Simulation summary

When perovskite SrTiO3 with 2 substitutional Ga_Ti and 1 V_O in 8 formula units (lowest arrangement found, stress-free, space group Pmm2, pseudocubic axes a ≤ b ≤ c) is calculated with DFT (LDA) (remark: the same calculation in PBEsol on the r2SCAN+rVV10 structure missed its lab check), the ε∞ along a is 5.66, the electronic dielectric constant ε∞ along b is 5.69 and the high-frequency dielectric constant along c is 5.65. We ran DFT (LDA) on Ruddlesden-Popper-type Sr5Ti4O13 ((001) film at 0% biaxial strain, space group Ccce, the ideal Ruddlesden-Popper cell's axes a ≤ b) (remark: the same calculation in PBEsol on the r2SCAN+rVV10 structure missed its lab check) and found that its ε∞ along a is 5.88, its electronic dielectric constant ε∞ along b is 5.88 and its high-frequency dielectric constant along c is 5.69. We ran DFT-PBEsol on a perovskite (SrTiO3)_4 cell with 1 H inserted interstitially and Ga occupying 1 of the Ti positions (lowest in energy of the configurations tested, no applied stress, space group Pm, referred to pseudocubic axes a ≤ b ≤ c) (remark: the same calculation in PBEsol on the r2SCAN+rVV10 structure missed its lab check) and found that its ε∞ along a is 5.47, its electronic dielectric constant ε∞ along b is 5.50 and its high-frequency dielectric constant along c is 5.17. When a (111) superlattice of perovskite SrTiO3 and LaAlO3 (3 and 1 cation planes in turn, stress-free, space group P1, pseudocubic axes a ≤ b ≤ c) is calculated with DFT (LDA) (remark: the same calculation in PBEsol on the r2SCAN+rVV10 structure missed its lab check), the ε∞ along a is 5.64, the electronic dielectric constant ε∞ along b is 5.67 and the high-frequency dielectric constant along c is 5.72. When rutile-phase TiO2 containing 1 Al and 1 Ta in place of Ti atoms per 8 formula units (lowest-energy configuration found, (001) film under 0% biaxial strain, space group Cm, ideal rutile axes with a ≤ b) is calculated with DFT-PBEsol (remark: the same calculation in PBEsol on the r2SCAN+rVV10 structure missed its lab check), the ε∞ along a is 6.40, the electronic dielectric constant ε∞ along b is 6.40 and the high-frequency dielectric constant along c is 7.46. When perovskite LaScO3 ((111) film at 0% biaxial strain, space group P21/c, pseudocubic axes a ≤ b ≤ c) is calculated with DFT (LDA) (remark: the same calculation in PBEsol on the r2SCAN+rVV10 structure missed its lab check; functionals give different space groups), the ε∞ along a is 5.00, the electronic dielectric constant ε∞ along b is 5.15 and the high-frequency dielectric constant along c is 5.15. We ran DFT-PBEsol on perovskite SrTiO3 with 1 Hf for Ti in 4 formula units ((001) film at 0% biaxial strain, space group P1, pseudocubic axes a ≤ b) (remark: the same calculation in PBEsol on the r2SCAN+rVV10 structure missed its lab check; for one orientation of the dopants) and found that its ε∞ along a is 5.51, its electronic dielectric constant ε∞ along b is 5.52 and its high-frequency dielectric constant along c is 5.43. When Al-substituted rutile TiO2 (8-f.u. supercell, 2 Al_Ti, 1 oxygen vacancy) (lowest-energy configuration found, (001) film under -2% biaxial strain, space group Cm, ideal rutile axes with a ≤ b) is calculated with PBEsol on r²SCAN+rVV10 geometries (remark: this method missed its lab check), the ε∞ along a is 5.73, the electronic dielectric constant ε∞ along b is 5.73 and the high-frequency dielectric constant along c is 6.53. We ran PBEsol on r²SCAN+rVV10 geometries on an anatase-based superlattice with TiO2 and SnO2 layers parallel to the (001) plane (1/1 periodicity in cation planes, stress-free I-4m2 structure, ideal anatase frame with a ≤ b) (remark: this method missed its lab check) and found that its ε∞ along a is 5.46, its electronic dielectric constant ε∞ along b is 5.46 and its high-frequency dielectric constant along c is 5.10. When TiO2 anatase ((001) epilayer, biaxial strain +2%, SG I41/amd, parent anatase axes, a ≤ b) is calculated with DFT (LDA) (remark: the same calculation in PBEsol on the r2SCAN+rVV10 structure missed its lab check), the ε∞ along a is 6.94, the electronic dielectric constant ε∞ along b is 6.94 and the high-frequency dielectric constant along c is 6.43. We ran DFT (LDA) on rutile TiO2 with 1 Al for Ti and 1 P for Ti in 16 formula units (lowest arrangement found, stress-free, space group P1, the ideal rutile cell's axes a ≤ b) (remark: the same calculation in PBEsol on the r2SCAN+rVV10 structure missed its lab check; the rutile cell can't hold a distortion that may lower it) and found that its ε∞ along a is 6.38, its electronic dielectric constant ε∞ along b is 6.43 and its high-frequency dielectric constant along c is 7.61. We ran DFT (LDA) on Ruddlesden-Popper Sr2TiO4 with 2 Sn for Ti in 4 formula units (lowest arrangement found, stress-free, space group P21/c, the ideal Ruddlesden-Popper cell's axes a ≤ b) (remark: the same calculation in PBEsol on the r2SCAN+rVV10 structure missed its lab check) and found that its ε∞ along a is 4.36, its electronic dielectric constant ε∞ along b is 4.36 and its high-frequency dielectric constant along c is 4.40. When Ruddlesden-Popper-type Ca3Zr2O7 ((001) film at -2% biaxial strain, space group Cmc21, the ideal Ruddlesden-Popper cell's axes a ≤ b) is calculated with DFT-PBEsol (remark: the same calculation in PBEsol on the r2SCAN+rVV10 structure missed its lab check), the ε∞ along a is 4.41, the electronic dielectric constant ε∞ along b is 4.41 and the high-frequency dielectric constant along c is 4.32. We ran DFT (LDA) on perovskite BaTiO3 with 1 Ti replaced by Y and 1 O by F in a supercell of 8 formula units (most favorable arrangement found, cell and ions relaxed, space group P1, referred to pseudo-cubic axes a ≤ b ≤ c) (remark: the same calculation in PBEsol on the r2SCAN+rVV10 structure missed its lab check) and found that its ε∞ along a is 5.60, its electronic dielectric constant ε∞ along b is 5.54 and its high-frequency dielectric constant along c is 5.35. When a superlattice built from repeated rutile TiO2/HfO2 (100) bilayers (2 and 1 cation planes in turn, stress-free, space group Pnn2, the ideal rutile cell's axes) is calculated with PBEsol on r²SCAN+rVV10 geometries (remark: this method missed its lab check; the rutile cell can't hold a distortion that may lower it), the ε∞ along a is 6.18, the electronic dielectric constant ε∞ along b is 6.26 and the high-frequency dielectric constant along c is 6.82. When KNbO3 (perovskite) (space group R3m, zero stress, pseudocubic axes with a ≤ b ≤ c) is calculated with DFT (LDA) (remark: the same calculation in PBEsol on the r2SCAN+rVV10 structure missed its lab check; one mode may be slightly unstable), the ε∞ along a is 5.86, the electronic dielectric constant ε∞ along b is 5.86 and the high-frequency dielectric constant along c is 5.82. When perovskite CaHfO3 ((001) film at -3% biaxial strain, space group P21/m, pseudocubic axes a ≤ b) is calculated with DFT-PBEsol (remark: the same calculation in PBEsol on the r2SCAN+rVV10 structure missed its lab check), the ε∞ along a is 4.48, the electronic dielectric constant ε∞ along b is 4.38 and the high-frequency dielectric constant along c is 4.53. When Sc-doped rutile TiO2 with 1 Sc replacing Ti and 1 interstitial H per 16 formula units (lowest-energy configuration found, relaxed to zero stress, space group P1, parent rutile axes with a ≤ b) is calculated with DFT (LDA) (remark: the same calculation in PBEsol on the r2SCAN+rVV10 structure missed its lab check; the rutile cell can't hold a distortion that may lower it), the ε∞ along a is 6.99, the electronic dielectric constant ε∞ along b is 7.07 and the high-frequency dielectric constant along c is 8.28. When anatase TiO2:Ce (1 Ce_Ti per 8 f.u.) (stress-free, space group Cmm2, the ideal anatase cell's axes a ≤ b) is calculated with DFT (LDA) (remark: the same calculation in PBEsol on the r2SCAN+rVV10 structure missed its lab check; functionals give different space groups), the ε∞ along a is 6.84, the electronic dielectric constant ε∞ along b is 6.56 and the high-frequency dielectric constant along c is 6.12. When Be-substituted rocksalt MgO (4 Be_Mg per 16-f.u. cell) (single SQS, (111) film under +1% biaxial strain, space group P1, pseudocubic axes a ≤ b ≤ c) is calculated with PBEsol on r²SCAN+rVV10 geometries (remark: this method missed its lab check; for one orientation of the dopants), the ε∞ along a is 3.18, the electronic dielectric constant ε∞ along b is 3.19 and the high-frequency dielectric constant along c is 3.17. When rutile-phase TiO2 containing 1 Al and 1 Ta in place of Ti atoms per 8 formula units (most stable candidate in the search, (101) layer of P1 symmetry locked in plane to the RuO2 lattice, rutile prototype axes) is calculated with PBEsol on r²SCAN+rVV10 geometries (remark: this method missed its lab check; for one orientation of the dopants), the ε∞ along a is 6.71, the electronic dielectric constant ε∞ along b is 6.51 and the high-frequency dielectric constant along c is 7.51. When perovskite SrSnO3 ((001) film at +2% biaxial strain, space group Pnma, pseudocubic axes a ≤ b) is calculated with DFT-PBEsol (remark: the same calculation in PBEsol on the r2SCAN+rVV10 structure missed its lab check), the ε∞ along a is 4.65, the electronic dielectric constant ε∞ along b is 4.65 and the high-frequency dielectric constant along c is 4.55. When rutile TiO2 with 2 Al for Ti and 1 O vacancy in 8 formula units (lowest arrangement found, (110) film strained 50% of the way to the lattice of RuO2, space group Cm, the ideal rutile cell's axes a ≤ b) is calculated with DFT-PBEsol (remark: the same calculation in PBEsol on the r2SCAN+rVV10 structure missed its lab check), the ε∞ along a is 5.57, the electronic dielectric constant ε∞ along b is 5.57 and the high-frequency dielectric constant along c is 6.45. We ran PBEsol on r²SCAN+rVV10 geometries on perovskite-phase SrTiO3 with Ba occupying 4 of the Sr sites in 8 formula units (one quasi-random cell, (001) film at -1% biaxial strain, space group P42mc, pseudocubic axes a ≤ b) (remark: this method missed its lab check; for one orientation of the dopants) and found that its ε∞ along a is 6.34, its electronic dielectric constant ε∞ along b is 6.34 and its high-frequency dielectric constant along c is 5.72. When rutile-phase TiO2 ((111) epilayer, strain = 50% of the pseudomorphic value on RhO2, SG C2/m, ideal rutile axes a ≤ b) is calculated with PBEsol on r²SCAN+rVV10 geometries (remark: this method missed its lab check; its symmetry isn't settled), the ε∞ along a is 7.39, the electronic dielectric constant ε∞ along b is 7.39 and the high-frequency dielectric constant along c is 8.75. When anatase TiO2 with 1 Mg for Ti and 2 Sb for Ti in 8 formula units (lowest arrangement found, stress-free, space group P2, the ideal anatase cell's axes a ≤ b) is calculated with DFT-PBEsol (remark: the same calculation in PBEsol on the r2SCAN+rVV10 structure missed its lab check), the ε∞ along a is 5.37, the electronic dielectric constant ε∞ along b is 5.37 and the high-frequency dielectric constant along c is 5.17. We ran DFT-PBEsol on BaZrO3 (perovskite) ((001) film at +2% biaxial strain, space group Fmmm, pseudocubic axes a ≤ b) (remark: the same calculation in PBEsol on the r2SCAN+rVV10 structure missed its lab check; its symmetry isn't settled) and found that its ε∞ along a is 4.96, its electronic dielectric constant ε∞ along b is 4.92 and its high-frequency dielectric constant along c is 4.95. We ran PBEsol on r²SCAN+rVV10 geometries on Ruddlesden-Popper-type Ba2TiO4 (stress-free, space group Cmcm, the ideal Ruddlesden-Popper cell's axes a ≤ b) (remark: this method missed its lab check; functionals give different space groups) and found that its ε∞ along a is 5.24, its electronic dielectric constant ε∞ along b is 5.24 and its high-frequency dielectric constant along c is 5.01. When perovskite CaTiO3 with 1 Ga and 1 Nb both substituting for Ti per 8 formula units (most favorable arrangement found, cell and ions relaxed, space group P1, referred to pseudo-cubic axes a ≤ b ≤ c) is calculated with DFT-PBEsol (remark: the same calculation in PBEsol on the r2SCAN+rVV10 structure missed its lab check), the ε∞ along a is 5.83, the electronic dielectric constant ε∞ along b is 5.87 and the high-frequency dielectric constant along c is 5.81. When perovskite-phase SrTiO3 with Ba occupying 3 of the Sr sites in 4 formula units (lowest arrangement found, (111) film at +2% biaxial strain, space group Pm, pseudocubic axes a ≤ b ≤ c) is calculated with DFT-PBEsol (remark: the same calculation in PBEsol on the r2SCAN+rVV10 structure missed its lab check; for one orientation of the dopants), the ε∞ along a is 5.74, the electronic dielectric constant ε∞ along b is 5.72 and the high-frequency dielectric constant along c is 5.72. We ran DFT (LDA) on perovskite SrTiO3 with 1 substitutional Ca_Ti and 1 V_O in 4 formula units (stress-free monoclinic Cm phase, most stable ordering found, pseudocubic frame with a ≤ b ≤ c) (remark: the same calculation in PBEsol on the r2SCAN+rVV10 structure missed its lab check; the perovskite cell is partly reconstructed) and found that its ε∞ along a is 4.88, its electronic dielectric constant ε∞ along b is 4.83 and its high-frequency dielectric constant along c is 4.62. We ran DFT-PBEsol on SrTiO3 (perovskite) (I4cm film in (001) orientation, strained -2% along both in-plane directions, a ≤ b in the pseudocubic basis) (remark: the same calculation in PBEsol on the r2SCAN+rVV10 structure missed its lab check) and found that its ε∞ along a is 6.22, its electronic dielectric constant ε∞ along b is 6.22 and its high-frequency dielectric constant along c is 5.75.